When a nearest-neighbor Vac_Al–Hf_Al pair in wurtzite AlN (charge -2, atom: N with 2 Al at 1.80 Å and 1 Hf at 1.93 Å, 1.9 Å from the defect) is calculated with HSE06 ΔSCF on r2SCAN geometries (remark: such values missed their lab check), the core-level N 1s binding-energy shift (relative to the perfect crystal) is -2.10 eV.
We ran PBEsol ΔSCF on r2SCAN+rVV10 geometries on an N atom (bonded to 2 C and Zr; one of 2 alike) of intact adsorbed Zr(NMe2)4 on dehydrated a-SiO2 (strained, exposed Si sites, 1.4 free OH nm⁻²) (coverage 0.69 per nm²) (remark: not checked against measurements; one small patch, and a learned potential made the glass; the surface is metastable, as it has a lower form) and found that its core-level N 1s binding-energy shift (relative to N bonded to 2 C and Zr in gaseous Zr(NMe2)4) is 1.48 eV.
We ran PBEsol ΔSCF on r2SCAN+rVV10 geometries on an N atom (in C10H29N5Ta; bonded to 2 C and Ta, and to Si of the surface; N-C 1.50 to 1.51 Å, N-Ta 2.25 Å, N-surface Si 1.84 Å) of reacted Ta(NMe2)5 (split into C8H23N4Ta (on N and Si), H (on N) and C2H6N (on Si)) on clean β-Si3N4(0001) slab (coverage 0.67 per nm²) (remark: not checked against measurements; the surface is metastable, as it has a lower form; other products may be lower) and found that its core-level N 1s binding-energy shift (relative to N bonded to 2 C and Ta in gaseous Ta(NMe2)5, a mean over 5 such atoms) is 2.20 eV.
When an N atom (bonded to N and C, and to Hf of the surface) of intact adsorbed benzotriazole on bare monoclinic HfO2(-111) (coverage 0.76 per nm²) is calculated with r2SCAN ΔSCF on r2SCAN+rVV10 geometries (remark: not checked against measurements; at best metastable, as a reacted form is lower; less sure, as electrons probably drifted into a level that the hole pulls down), the core-level N 1s binding-energy shift (relative to N bonded to N and C in gaseous benzotriazole) is 0.91 eV and the final-state (screening) part of the N 1s shift (relative to N bonded to N and C in gaseous benzotriazole) is -1.53 eV.
We ran HSE06 ΔSCF on r2SCAN+rVV10 geometries on an N atom (in N2, which has no bond to the surface; bonded to N; one of 2 alike) of reacted N2O (split into N2 (with no bond to the surface) and O (on Si)) on Si(100)-(2×1) with one NH2 and one H coadsorbed on each dimer in a non-alternating arrangement along the row (coverage 0.85 per nm²) (remark: not checked against measurements; other products may be lower; less sure, as electrons probably drifted into a level that the hole pulls down; a charge-transfer final state, so the main line may lie higher) and found that its core-level N 1s binding-energy shift (relative to N bonded to N in gaseous N2O) is -2.68 eV.